First-principles data

With DFT (r2SCAN), we obtain for BaAg$_{2}$(11$\bar{2}$0) [P6/mmm, no. 191] (thickness t = 7.2 Å) a mean distance to the closest neighbouring atom of 2.990 Å, a vertical distance between the film's topmost and bottommost nuclei of 4.713 Å and a minimum distance between any two atoms of 2.753 Å.